elementary step SiH2Cl* + * → SiH2* + Cl* on Ru(0001) | r2SCAN+rVV10//rev-vdW-DF2 (remark: not checked against measurements) | reaction energy E_rxn, non-interacting separate adsorbates -0.59 eV
breaking of the Si–O bond by aqueous HF in a Si(NH2)(OH)2-OSiH3 cluster representing silicon oxynitride, 3 additional explicit water molecules, 1 M etchant, associative pathway, not the lowest path found | r2SCAN-D4/SMD//B3LYP-D4 (remark: this method missed its lab check) | activation free energy at 25 °C (largest rise from the reactants or any earlier minimum) 80.7 kJ/mol